At the HSE level, I at the Te position (I_{Te}) (site 1 of 6) in Sn₃Ge₅Se₂Te₆ in Cm (site fraction 1/18) (remark: doubtful: it includes the strain energy of another functional's geometry) shows a substitution energy E_sub of 0.61 eV. At the rVV10 level, CdAt₂ in C2/m shows a G_VRH of 8.27 GPa, a modulus of elasticity (Hill average) of 21.86 GPa and a Poisson's ratio νH in the Hill approximation of 0.322.